Calculated properties

r2SCAN predicts that CuNiTi4 (space group #123) (at p = 2 GPa) has a change in volume of -1.370 %.
MACE-MPA-0 (machine-learned potential) predicts that Ru5Si4Ta (space group #123) has a volume of 13 Å³/atom.
rev-vdW-DF2 gives Mo3Se7TeV (space group #156) a density of states within about 0.4 eV of the Fermi level of 0.261 states/eV per atom, a spin polarisation near the Fermi level of -12.75 % and a largest spin moment on one atom of 0.811 μB.
HISS gives Co2CuPt (space group #99) (constrained to the Co2NiCu lattice) a density of states within about 0.2 eV of the Fermi level of 0.272 states/eV per atom, a spin polarisation near the Fermi level of -23.62 % and a largest spin moment on one atom of 2.122 μB.